First-principles data

S<sub>2</sub>SnTe<sub>2</sub>Ti (P3m1), substitutional As on the S site (next to 3 Sn), substituted fraction x = 1/8 by DFT-LDA (remark: doubtful: it includes the strain energy of another functional's geometry) → substitution energy 1.03 eV
HfSi<sub>4</sub>Ti (F222), substitutional W on the Ti site, substituted fraction x = 1/6 by PET-MAD-S 1.6 (machine-learned potential) → substitution energy 0.85 eV